Calculated properties

WSe2 (2H polytype, P63/mmc) containing 6.7×10²⁰ Os atoms per cm³ on 4.17% of its W lattice sites (bulk layered crystal, periodic array of neutral dopants, at the undoped r2SCAN+rVV10 lattice, site symmetry mm2, no spin-orbit coupling) was studied in TASK on r²SCAN+rVV10 geometries (remark: not checked against measurements), where its energy of the conduction-band valley at fractional position 0.25 along the K→H line relative to the conduction-band minimum, undoped host equals 0.096 eV, its Δ(E_valley − E_CBM) on doping for the conduction valley at fraction 0.25 from K toward H equals 0.006 eV, its K valley depth below the valence band maximum (undoped host) equals 0.222 eV and its variation with doping of the valence-band valley depth at K below the VB maximum equals -0.032 eV.
MoSe2 (2H polytype, P63/mmc) containing 6.7×10²⁰ V atoms per cm³ on 4.17% of its Mo lattice sites (bulk layered crystal, periodic array of neutral dopants, at the undoped r2SCAN+rVV10 lattice, no spin-orbit coupling) was studied in LAK on r²SCAN+rVV10 geometries (remark: not checked against measurements), where its energy of the conduction-band valley at fractional position 0.25 along the K→H line relative to the conduction-band minimum, undoped host equals 0.172 eV, its Δ(E_valley − E_CBM) on doping for the conduction valley at fraction 0.25 from K toward H equals -0.021 eV, its K valley depth below the valence band maximum (undoped host) equals 0.315 eV and its variation with doping of the valence-band valley depth at K below the VB maximum equals -0.061 eV.
WS2 (2H polytype, P63/mmc) containing 3.7×10²⁰ N atoms per cm³ on 1% of its S lattice sites (bulk layered crystal, periodic array of neutral dopants, at the undoped r2SCAN+rVV10 lattice, no spin-orbit coupling) was studied in LAK on r²SCAN+rVV10 geometries (remark: not checked against measurements), where its energy of the conduction-band valley at fractional position 0.25 along the K→H line relative to the conduction-band minimum, undoped host equals 0.164 eV and its Δ(E_valley − E_CBM) on doping for the conduction valley at fraction 0.25 from K toward H equals -0.039 eV.
Within TASK on r²SCAN+rVV10 geometries, MoSe2 (2H polytype, P63/mmc) containing 3.2×10²⁰ O atoms per cm³ on 1% of its Se lattice sites (bulk layered crystal, periodic array of neutral dopants, at the undoped r2SCAN+rVV10 lattice, no spin-orbit coupling) (remark: not checked against measurements) is found to have an energy of the conduction-band valley at fractional position 0.25 along the K→H line relative to the conduction-band minimum, undoped host of 0.033 eV, a Δ(E_valley − E_CBM) on doping for the conduction valley at fraction 0.25 from K toward H of -0.039 eV, a K valley depth below the valence band maximum (undoped host) of 0.329 eV and a variation with doping of the valence-band valley depth at K below the VB maximum of 0.032 eV.